Calculated properties

K2MnO7P2 (space group P2_1/c) | r²SCAN+U shifted to the HSE06 gap | onset of direct absorption at 1 per μm: 6.71 eV | computed onset above band gap: 0.93 eV | onset of direct absorption at 10 per μm: 7.89 eV | direct absorption at 589 nm: 0.00 per μm | efficiency of an ideal solar cell 0.5 μm thick by direct absorption: 0.0 %